With rev-vdW-DF2//r2SCAN+rVV10, we obtain for the reaction Hf(OiPr)4 → Hf(OiPr)3* + OiPr* (with further changes of bonds; Hf(OiPr)4 = tetraisopropoxohafnium) on bare C54-phase TiSi2(001) (simulation cell cross-section 1.57 nm²) (remark: r2SCAN+rVV10 missed its lab check on barriers; a higher saddle may lie on the way; a lower path may exist; other bonds change too; the slab has a lower form) a transition-state energy referenced to the reactants at infinite separation of -3.13 eV.
Calculations on the reaction Hf(NMe2)4 → Hf(NMe2)3* + NMe2* (Hf(NMe2)4 = tetrakis(dimethylamido)hafnium) at a full inhibitor layer of methanesulfonic acid (bound by MeSO3H → CH3SO3* + ½ H2; 5.4 per nm²) on clean (111) surface of copper (simulation cell cross-section 1.48 nm²) with optB88-vdW//r2SCAN+rVV10 (remark: not checked against measurements; a lower path may exist; the inhibitors move aside, over an unknown barrier; the reference layer relaxed to a lower form) yield a transition-state energy referenced to the reactants at infinite separation of 0.98 eV and an E_TS − E_IS, with the adsorbed state as initial state (IS) of 1.81 eV.
With HSE06-D3(BJ)//r2SCAN+rVV10, we obtain for the reaction O-H* + MoO2Cl2 → O-MoO2Cl* + HCl at a full inhibitor layer of butanoic acid (bound by nPrCOOH + OH* → C4H7O2* + H2O; 3.4 per nm²), less one molecule per cell, on a-SiO2 with a surface OH coverage of 4.1 per nm² (simulation cell cross-section 1.45 nm²) (remark: not checked against measurements; one patch of a glass that a learned potential made; the slab has a lower form) a transition-state energy referenced to the reactants at infinite separation of -0.28 eV, an E_TS − E_IS, with the adsorbed state as initial state (IS) of 0.51 eV, an energy of the adsorbed products relative to the separated reactants of -0.48 eV and a ΔE, separated reactants → separated products of -0.26 eV.
With r2SCAN+rVV10, we obtain for the reaction O-H* + Hf(OtBu)4 → O-Hf(OtBu)3* + tBuOH (Hf(OtBu)4 = tetrakis(tert-butoxo)hafnium) on a-Al2O3 with a surface OH coverage of 7.2 per nm² (simulation cell cross-section 2.22 nm²) (remark: this method missed its lab check on barriers; an approximate top, which may be no true saddle; one patch of a glass that a learned potential made; other bonds change too; the slab has a lower form) a transition-state energy referenced to the reactants at infinite separation of -2.03 eV.
Calculations on the reaction Si-O + H2 → Si-H + H-O of one molecule with one Si-O bond in glassy Si2N2O (avg. over 3 typical bond sites) with r2SCAN+rVV10 (remark: barely checked against measurements; a learned potential made the glass; probably about 0.2 eV too low, to judge by coupled cluster on molecules; at some sites the attacked bond doesn't fully break) yield a reaction barrier measured from the free molecule and the empty glass of 2.96 eV and an energy barrier relative to the most stable pre-reaction complex at the bond of 2.79 eV.
With r2SCAN+rVV10, we obtain for the reaction Hf(NMe2)4 → C8H23HfN4* + H* (by C-H scission; Hf(NMe2)4 = tetrakis(dimethylamido)hafnium) at a full inhibitor layer of hexafluoroacetylacetone (enol) (bound by Hhfac → C5HO2F6* + ½ H2; 2.5 per nm²) on bare Ru(0001) (1.57 nm² cell) (remark: not checked against measurements; the inhibitors move aside, over an unknown barrier) a transition-state energy referenced to the reactants at infinite separation of -0.03 eV, an E_TS − E_IS, with the adsorbed state as initial state (IS) of 0.84 eV and a ΔE‡ shift of the TS level by the inhibitor (inhibited − uninhibited, best site on each) of 3.54 eV.
With rev-vdW-DF2//r2SCAN+rVV10, we obtain for the reaction Mo(cht)(CO)3 → Mo(cht)(CO)2* + CO* (Mo(cht)(CO)3 = tricarbonyl(cycloheptatriene)molybdenum) on bare W(110) (1.13 nm² cell) (remark: r2SCAN+rVV10 missed its lab check on barriers) a transition-state energy referenced to the reactants at infinite separation of -5.22 eV.
With r2SCAN+rVV10, we obtain for the reaction Mo(C6H6)2 → C12H11Mo* + H* (by C-H scission, on the surface's metal atoms) at a full inhibitor layer of bis(dimethylamino)dimethylsilane (bound by SiMe2(NMe2)2 → SiC4H12N* + C2H6N*; 1.1 per nm²) on bare TiN(100) (1.78 nm² cell) (remark: not checked against measurements; a structure isn't fully relaxed; from a constrained structure, not a true saddle) a transition-state energy referenced to the reactants at infinite separation of 1.25 eV and a ΔE‡ shift of the TS level by the inhibitor (inhibited − uninhibited, best site on each) of 0.92 eV.
With PBE0-D3(BJ) on r2SCAN+rVV10 geometries, we obtain for the reaction Si-O + HCl → Si-Cl + H-O of one molecule with one Si-O bond in porous OSG (SiCOH) network of composition Si27C18O45H54 with three Si atoms for every two methyl groups (avg. over 3 typical bond sites) (remark: barely checked against measurements; the glass is a bond-switching model; probably about 0.2 eV too low, to judge by coupled cluster on molecules) a reaction barrier measured from the free molecule and the empty glass of 1.24 eV and an energy barrier relative to the most stable pre-reaction complex at the bond of 1.63 eV.
Calculations on the reaction [C4H7O2]* + HfCl4 → Cl* + [C4H7O2]HfCl3 at a full inhibitor layer of butanoic acid (bound by nPrCOOH + NH2* → C4H7O2* + NH3; 4.3 per nm²), less one molecule per cell, on a-Si3N4 surface bearing 4.3 NH2 groups and 4.3 NH groups per nm² (simulation cell cross-section 1.16 nm²) with ωB97M-V//r2SCAN+rVV10 (remark: not checked against measurements; an unconfirmed saddle; its edge-sharing tetrahedra may be unusually reactive; one patch of a glass that a learned potential made; the slab has a lower form) yield a transition-state energy referenced to the reactants at infinite separation of 0.31 eV and an E_TS − E_IS, with the adsorbed state as initial state (IS) of 1.97 eV.
With PBE0-D3(BJ) on r2SCAN+rVV10 geometries, we obtain for the reaction Si-C + H2 → Si-H + H-C of one molecule with one Si-C bond in amorphous SiBCN with 8 at.% H (Si28B24N54C8H10 model) (single site selected for low E_TS, d(Si–C) = 1.82 Å, attacked Si bonded to 3 N + 1 C, leaving C to 1 B + 2 Si at θ = 106°, 133° from this bond) (remark: barely checked against measurements; the glass is a bond-switching model; other bonds change too; this glass's gap and easiest reactions may be those of defects; probably about 0.2 eV too low, to judge by coupled cluster on molecules; the attacked bond doesn't fully break; counted from a lower form of the glass) a reaction barrier measured from the free molecule and the empty glass of 1.35 eV.
With r2SCAN+rVV10, we obtain for the reaction Mo(CO)5* + H2 → Mo(CO)4(H2)* + CO on amorphous Ta2O5 (4.7 OH/nm²) after the reaction Mo(CO)6 → Mo(CO)5* + CO (simulation cell cross-section 1.27 nm²) (remark: not checked against measurements; one patch of a glass that a learned potential made; the ligand could probably leave far faster unaided; the reference surface relaxed to a lower form; the saddle may be that of another motion; the slab has a lower form) a transition-state energy referenced to the reactants at infinite separation of 0.95 eV.
With optB88-vdW//r2SCAN+rVV10, we obtain for the reaction Mo(cht)(CO)3 → Mo(cht)(CO)2* + CO* (Mo(cht)(CO)3 = tricarbonyl(cycloheptatriene)molybdenum) at a full inhibitor layer of pyridine (bound by pyridine → C5H4N* + ½ H2; 4.6 per nm²) on clean (110) surface of molybdenum (simulation cell cross-section 1.54 nm²) (remark: not checked against measurements; a spectator ligand has slipped on or left its metal; from a constrained structure, not a true saddle; the inhibitors move aside, over an unknown barrier; the top may be a constrained point on the way into the layer) a transition-state energy referenced to the reactants at infinite separation of 2.73 eV and a ΔE‡ shift of the TS level by the inhibitor (inhibited − uninhibited, best site on each) of 7.38 eV.
With r2SCAN on r2SCAN+rVV10 geometries, we obtain for the reaction Mg-O + H2O → Mg-OH + H-O of one molecule with one Mg-O bond in glassy CaMgSi2O6 (at one 1.97 Å bond picked as typical, with the attacked Mg bonded to 6 O, and the leaving O to 1 Si, 1 Mg and 1 Ca at angles of 101° and 129° to the bond) (remark: barely checked against measurements; a learned potential made the glass; other bonds change too; probably about 0.2 eV too low, to judge by coupled cluster on molecules; the search is unsure in glasses with a metal; the attacked bond doesn't fully break) a reaction barrier measured from the free molecule and the empty glass of 0.49 eV.
Calculations on the reaction Si-OH + HF → Si-F + H2O of one molecule with one Si-OH bond in amorphous SiO2 with one OH group to six Si (modelled as Si36O75H6) (at one 1.62 Å bond picked for a low transition state, with the attacked Si bonded to 4 O, and the leaving O to 1 H and 1 Si at an angle of 122° to the bond) with rev-vdW-DF2 on r2SCAN+rVV10 geometries (remark: barely checked against measurements; the glass is a bond-switching model; probably about 0.2 eV too low, to judge by coupled cluster on molecules; the highest of 2 saddles; counted from a lower form of the glass) yield a reaction barrier measured from the free molecule and the empty glass of 0.43 eV.
With ωB97M-V//r2SCAN+rVV10, we obtain for the reaction O-H* + HfCp(NMe2)3 → O-Hf(C5H5)(NMe2)2* + HNMe2 (HfCp(NMe2)3 = (cyclopentadienyl)tris(dimethylamido)hafnium) at a full inhibitor layer of methanesulfonic acid (bound by MeSO3H + OH* → CH3SO3* + H2O; 4.2 per nm²), less one molecule per cell, on a-HfO2 with a surface OH coverage of 6.7 per nm² (simulation cell cross-section 1.19 nm²) (remark: not checked against measurements; a spectator ligand has slipped on or left its metal; an unconfirmed saddle; one patch of a glass that a learned potential made; the reference layer relaxed to a lower form) a transition-state energy referenced to the reactants at infinite separation of 0.59 eV, an E_TS − E_IS, with the adsorbed state as initial state (IS) of 1.63 eV and a ΔE‡ shift of the TS level by the inhibitor (inhibited − uninhibited, best site on each) of 2.40 eV.
With RPBE//r2SCAN+rVV10, we obtain for the etch step (*Si)SiCl3 + Cl(g) → *Si• + SiCl4(g) (Cl• breaking the last Si-Si back bond; once the site has reacted with 2 HCl) on Si(100)-(2×1) surface with every surface dimer terminated by one H per atom (1.18 nm^2 surface supercell) (remark: r2SCAN+rVV10 missed its lab check on barriers; a barrierless path may exist; its electronic state is in doubt; semilocal DFT tends to lower or remove radicals' barriers; the saddle covers only a later part of the step; without the halogen atom's spin-orbit coupling) an energy of the TS referenced to the separated reactants of -0.65 eV.
With optB88-vdW//r2SCAN+rVV10, we obtain for the reaction HfCl4 → HfCl4* (between the inhibitors) at a full inhibitor layer of (dimethylamino)trimethylsilane (bound by SiMe3(NMe2) → SiC5H14N* + ½ H2; 2.0 per nm²) on clean (0001) surface of cobalt (simulation cell cross-section 1.47 nm²) (remark: not checked against measurements; the inhibitors move aside, over an unknown barrier; the top may be a constrained point on the way into the layer) a transition-state energy referenced to the reactants at infinite separation of -0.71 eV and an E_TS − E_IS, with the adsorbed state as initial state (IS) of 0.07 eV.
Calculations on the reaction Si-O + NH3 → Si-NH2 + H-O of one molecule with one Si-O bond in Si28B6P4O75 glass (a borophosphosilicate with Si, B and P in the atomic proportions 14:3:2) (one representative site, d(Si–O) = 1.64 Å, ∠Si–O–Si = 128°, attacked Si bound to 4 O, leaving O to 2 Si) with PBE0-D3(BJ) on r2SCAN+rVV10 geometries (remark: barely checked against measurements; the glass is a bond-switching model; probably about 0.2 eV too low, to judge by coupled cluster on molecules) yield a reaction barrier measured from the free molecule and the empty glass of 1.80 eV.
With r2SCAN+rVV10, we obtain for the reaction Si-C + HF → Si-F + H-C of one molecule with one Si-C bond in hydrogenated amorphous silicon carbonitride (SiCN:H) with 21% H (modelled as Si46N32C26H28) (at one 1.91 Å bond picked as typical, with the attacked Si bonded to 2 N and 2 C, and the leaving C to 1 H and 3 Si at angles of 97°, 112° and 127° to the bond) (remark: barely checked against measurements; the glass is a bond-switching model; this glass's gap and easiest reactions may be those of defects; probably about 0.2 eV too low, to judge by coupled cluster on molecules) a reaction barrier measured from the free molecule and the empty glass of 1.31 eV and an energy barrier relative to the most stable pre-reaction complex at the bond of 1.92 eV.
With optB88-vdW//r2SCAN+rVV10, we obtain for the reaction O-[C3H9Si]* + HfCl4 → O-HfCl3* + [C3H9Si]Cl at a full inhibitor layer of (dimethylamino)trimethylsilane (bound by SiMe3(NMe2) + H* → SiC3H9* + C2H7N; 2.7 per nm²), less one molecule per cell, on W native oxide, modeled as a-WO3 with 4.1 OH/nm² (simulation cell cross-section 1.46 nm²) (remark: not checked against measurements; one patch of a glass that a learned potential made) a transition-state energy referenced to the reactants at infinite separation of 0.76 eV, an E_TS − E_IS, with the adsorbed state as initial state (IS) of 1.97 eV, an energy of the adsorbed products relative to the separated reactants of -0.93 eV and a ΔE, separated reactants → separated products of -0.24 eV.
With PBE0-D3(BJ) on r2SCAN+rVV10 geometries, we obtain for the reaction Si-H + H2O → Si-OH + H2 of one molecule with one Si-H bond in Si-rich a-SiN:H with 13 at.% H (Si52N56H16 model) (at one 1.49 Å bond picked as typical, with the attacked Si bonded to 1 H, 1 N and 2 Si, and the leaving H to 1 Si) (remark: barely checked against measurements; the glass is a bond-switching model; probably about 0.2 eV too low, to judge by coupled cluster on molecules) a reaction barrier measured from the free molecule and the empty glass of 1.53 eV and an energy barrier relative to the most stable pre-reaction complex at the bond of 2.23 eV.